Formula & Symmetry & System & Method & Density of states within about 0.4 eV of the Fermi level [states/eV per atom] \\
\hline
Zr6IrSb2 & P-62m & - & r2SCAN & 0.737 \\
MgScCuZn & F$\bar{4}$3m & point defect Mg$_\text{Cu}^{0}$, 32-atom supercell & HSE06 & 0.373 \\